crystal	symmetry	system	method	result
FeMnNb	Imma, #74	under uniaxial strain of +2% in the [100] direction, other dimensions fixed	r2SCAN	mean distance to the nearest neighbour 2.513 Å; shortest distance from Mn to its first shell of neighbours 2.382 Å; longest distance from Mn to its first shell of neighbours 2.389 Å
Co$_2$Cu$_5$Ni$_5$	C2/m, #12	under biaxial strain of +1.5% in the (001) plane, other dimensions fixed	r2SCAN	mean distance to the nearest neighbour 2.486 Å; shortest distance from Cu to its first shell of neighbours 2.490 Å; longest distance from Cu to its first shell of neighbours 2.599 Å
LaIrSn2	Cmcm	on the lattice of LaIrGa2	r2SCAN	mean distance to the nearest neighbour 2.664 Å; mean distance from the Sn site to its first shell of neighbours 2.541 Å
NaO$_4$Rb$_2$Sb	I$\bar{4}$, #82	lattice fixed to that of K$_2$NaSbO$_4$	PBEsol	mean distance to the nearest neighbour 2.163 Å; mean distance from the Rb site to its 4 nearest neighbours 2.807 Å
Au$_4$Bi$_3$Ga$_3$	P3m1, #156	lattice fixed to that of Au$_4$Ga$_3$Sb$_3$	r2SCAN	mean distance to the nearest neighbour 2.690 Å; mean distance from the Bi site to its first shell of neighbours 3.079 Å
Co2Cu4Al	C2/m	-3% biaxial strain in the (001) plane, other dimensions held	PBEsol	mean distance to the nearest neighbour 2.383 Å; shortest distance from Co to its first shell of neighbours 2.328 Å; longest distance from Co to its first shell of neighbours 2.682 Å
Ga$_3$Ti	Pm$\bar{3}$m, #221	lattice fixed to that of TiAl$_3$	r2SCAN	mean distance to the nearest neighbour 2.797 Å; mean distance from the Ga site to its 12 nearest neighbours 2.797 Å
Bi$_2$CdGe	I$\bar{4}$2d, #122	lattice fixed to that of HgGeBi$_2$	r2SCAN	mean distance to the nearest neighbour 2.803 Å; mean distance from the Cd site to its 4 nearest neighbours 2.908 Å
Ba$_2$F$_2$IrNb$_2$Rh	P$\bar{4}$m2, #115	lattice fixed to that of Ba$_2$IrRhSb$_2$F$_2$	r2SCAN	mean distance to the nearest neighbour 2.567 Å; mean distance from the Nb site to its 4 nearest neighbours 2.497 Å
α-As2Te3	C2/m	+3% shear strain between [001] and [010]	r2SCAN+D3(BJ)	mean distance to the nearest neighbour 2.704 Å; shortest distance from Te to its first shell of neighbours 2.642 Å; longest distance from Te to its first shell of neighbours 3.351 Å
AuGaSTe	R3m, #160	lattice fixed to that of InGaSTe	r2SCAN+D3(BJ)	mean distance to the nearest neighbour 2.449 Å; mean distance from the Au site to its 4 nearest neighbours 2.373 Å
GeNi$_8$SiY$_2$	Immm, #71	under biaxial strain of +2% in the (001) plane, other dimensions fixed	r2SCAN	mean distance to the nearest neighbour 2.453 Å; shortest distance from Ni to its first shell of neighbours 2.378 Å; longest distance from Ni to its first shell of neighbours 2.951 Å
Ga$_2$Y	Cmcm, #63	lattice fixed to that of YSn$_2$	r2SCAN	mean distance to the nearest neighbour 2.985 Å; mean distance from the Ga site to its 12 nearest neighbours 3.446 Å
MoTe$_2$	-	two-dimensional (2D) nanosheet, +0.8% in-plane biaxial strain	r2SCAN	mean distance to the nearest neighbour 2.743 Å; height between the outermost atoms 4.082 Å; shortest distance from Te to its first shell of neighbours 2.698 Å; longest distance from Te to its first shell of neighbours 2.849 Å
V6NiBi2	P-62m	on the lattice of Ti6NiBi2	PBEsol	mean distance to the nearest neighbour 2.518 Å; mean distance from the V site to its first shell of neighbours 2.968 Å
W3MoGe2Si6	Pm	+3% uniaxial strain along [010], other dimensions held	r2SCAN	mean distance to the nearest neighbour 2.588 Å; shortest distance from Mo to its first shell of neighbours 2.596 Å; longest distance from Mo to its first shell of neighbours 2.685 Å